DFT results

Formula; Symmetry; System; Method; Remark; Result; observed
Mo₃CrN₄; C2/m; [0001] axis strained uniaxially by +0.5%; HSE06 hybrid DFT; -; calculated E_gap 0.00 eV; -
ordered ZrGe₀.₅Si₀.₅O₄; I4̄; under biaxial strain of +1.5% in the (110) plane; PET-OMat-S (machine-learned potential); -; atomic volume 10.6 Å³ per atom; -
Pb5SnS3Se3; Cm; -; DFT (PBE); -; lowest zone-center optical phonon frequency (negative if imaginary) 12.28 cm-1; -
ordered Ga₀.₂₅Al₀.₇₅N; Cm; -; MACE-MPA-0 (machine-learned potential); -; atomic volume 10.9 Å³ per atom; -
Rh₆B₂Sn₅; P6̄2m; -; DFT (PBE); -; calculated E_gap 0.00 eV; -
titanium disulfide (TiS₂); -; nanosheet; GFN1-xTB (tight binding); without LO-TO splitting; highest Γ-point phonon frequency 306 cm-1; -
Cs₂PbSnBr₆; Fm3̄m; [001] axis strained uniaxially by +0.8%; DFT (PBEsol); -; atomic volume 39.6 Å³ per atom; -
ordered Ge₀.₆₂₅Sn₀.₃₇₅; P3m1; [0001] axis strained uniaxially by -1.2%; DFT (PBE); -; "length of lattice vector a 4.319 angstrom; c-axis lattice parameter 13.95 angstrom; crystal density 5.301 g/cm³; average distance from each atom to its closest neighbor 2.574 angstrom; d_min(Sn–first shell) 2.651 angstrom; longest center-to-vertex distance in the Sn coordination polyhedron 2.858 angstrom"; -
rock-salt strontium selenide; -; -; DFT (PBE); -; formation energy -2.07 eV/atom; formation enthalpy = -385.8 kJ/mol (298 K)
SnSi5; P3m1; -2.4% biaxial strain in the (0001) plane; TPSS; -; atomic volume 21.7 Å³ per atom; -
Al₇Te₁₀; R32; under biaxial strain of -1% in the (101̄0) plane; DFT-LDA; doubtful: the k-points may have missed a band edge, or a crossing of bands; electron effective mass 0.71 m_0; -
PdNi₂; Immm; spin-polarized, FM; DFT (PBE); -; atomic volume 12.5 Å³ per atom; -
GdEuP₆; C2/m; -; PBE+U; -; formation energy -0.66 eV/atom; -
Mn3FePd3Ni; Imm2; -; r2SCAN meta-GGA; not the ground state; net magnetization 2.14 μB per atom; -
Fe₄Ni₃; Immm; under biaxial strain of -1.2% in the (001) plane; SevenNet-l3i5 (machine-learned potential); -; atomic volume 11.2 Å³ per atom; -
AsSbSeTe₂; -; nanosheet; r2SCAN meta-GGA; -; formation energy -0.09 eV/atom; -
Ta3Nb2C5; C2/m; +2.4% biaxial strain in the (010) plane; DFT (PBEsol); -; atomic volume 11.3 Å³ per atom; -
B3 aluminum phosphide; -; -; r2SCAN meta-GGA; -; atomic volume 20.5 Å³ per atom; -
ordered Na₀.₅Li₀.₅H; P4/mmm; (001) in-plane biaxial strain of +2%, no out-of-plane cell relaxation; DFT (PBEsol); -; "average distance from each atom to its closest neighbor 2.225 angstrom; d_min(H–first shell) 2.225 angstrom; longest center-to-vertex distance in the H coordination polyhedron 2.277 angstrom"; -
InGaAl₄Sb₆; P3m1; under biaxial strain of +0.8% in the (0001) plane; r2SCAN+D3(BJ); -; calculated E_gap 0.44 eV; -
In2GaAl2N5; R3m; -; DFT (PBE); -; "length of lattice vector a 3.307 angstrom; c-axis lattice parameter 41.05 angstrom; crystal density 5.426 g/cm³; average distance from each atom to its closest neighbor 1.966 angstrom"; -
SnSi2; Fm-3m; -; PET-OMat-S (machine-learned potential); -; relative total energy (Cm phase taken as zero) 594.6 meV atom⁻¹; -
Si2GeSn; Cm; +0.5% uniaxial strain along [100]; DFT (PBEsol); -; "electronic density of states near the Fermi level (within about 0.4 eV) 0.124 states/eV per atom; strain energy Es 0.139 meV atom⁻¹; uniaxial tensile stress (negative in compression) 0.405 GPa"; -
Fe₇Co₄Ni₃; P4/mmm; external pressure of 4 GPa; MEAM (force field); -; atomic volume 11.4 Å³ per atom; -
ordered Zr₀.₅Ti₀.₅Se₂; P4̄m2; external pressure of 0.5 GPa; DFT (PBEsol); -; "length of lattice vector a 4.491 angstrom; c-axis lattice parameter 6.492 angstrom; crystal density 5.771 g/cm³; average distance from each atom to its closest neighbor 2.610 angstrom"; -
Au2ClI; R-3m; -; DFT-LDA; -; "crystal density 10.38 g/cm³; average distance from each atom to its closest neighbor 2.792 angstrom; length of lattice vector a 4.098 angstrom; c-axis lattice parameter 18.36 angstrom; ⟨d⟩ from the Au site to its 6 NNs 2.819 angstrom"; -
WVO₄; I4̄m2; F₂₂₂ before optimization; PBE+U; doubtful: it includes the strain energy of another functional's geometry; relative total energy (I4̄m2 phase taken as zero) 0.14 meV atom⁻¹; -
AgLiO; Cmme; -; DFT (PBEsol); -; atomic volume 14.4 Å³ per atom; -
Pb2SSe; P4mm; -; r2SCAN+rVV10; doubtful: it includes the strain energy of another functional's geometry; formation energy -0.71 eV/atom; -
ordered In₀.₅Al₀.₅N; P3m1; [0001] axis strained uniaxially by +0.75%; DFT (PBEsol); doubtful; static εr 11.1; -
HgGeSe₃; -; nanosheet; PBEsol+D3(BJ); doubtful; E_vac − EF 5.82 eV; -
LiInO2; P4/mmm; -; SevenNet-l3i5 (machine-learned potential); -; lowest zone-center optical phonon frequency (negative if imaginary) -348.5 cm-1; -